{"formula": "AuCuBr6", "sg": "R-3", "xc": "rev-vdW-DF2", "lowest optical phonon at the zone centre (negative if imaginary) [cm⁻¹]": 41.86}
{"formula": "WNb2Si6", "sg": "C222, #21", "case": "at the lattice parameters of V2WSi6", "xc": "PET-MAD-S 1.6 (machine-learned potential)", "remark": "without LO-TO splitting", "highest zone-center phonon frequency [cm-1]": 483}
{"formula": "ZnBeSe2", "sg": "P3m1, #156", "case": "under uniaxial strain of -3% in the [0001] direction", "xc": "PBEsol", "energy relative to the unstrained cell [meV/atom]": 8.005, "uniaxial stress, positive in tension [GPa]": -4.290}
{"formula": "CaGeAs2O8", "sg": "C2/m, #12", "xc": "HSE06", "calculated band gap [eV]": 4.7}
{"formula": "Mg8SeSTe6", "sg": "Pm, #6", "case": "under uniaxial strain of -2% in the [010] direction", "xc": "HLE17", "calculated band gap [eV]": 3.2}
{"formula": "CH4", "sg": "C2/c, #15", "case": "at 2 gigapascals", "xc": "non-SCC DFTB+LJ (tight binding)", "calculated smallest direct gap [eV]": 20.40}
{"formula": "Sn2S2SeTe", "sg": "P3m1", "case": "on the lattice of Ti2S2SeTe", "xc": "r2SCAN+rVV10", "lowest optical phonon at the zone centre (negative if imaginary) [cm⁻¹]": 36.42}
{"formula": "Ga2Ir4Cu3", "sg": "P-3m1, #164", "xc": "HSE06", "volume [Å³/atom]": 13}
{"formula": "Ti2NbZrSi4", "sg": "Pm, #6", "xc": "PBEsol", "phonon-limited resistivity at 300 K [μΩ cm]": 33}
{"formula": "AuAgLa4Mg6", "sg": "Fmm2, #42", "xc": "AM05", "calculated band gap [eV]": 0.0}
{"formula": "MgCaCs2As2", "sg": "P-4m2, #115", "xc": "PBEsol", "static dielectric constant": 12}
{"formula": "W4Se3STe4", "sg": "Pm, #6", "xc": "r2SCAN+rVV10", "mean distance from S to its 3 nearest neighbours [Å]": 2.431, "mean distance from Se to its 3 nearest neighbours [Å]": 2.548}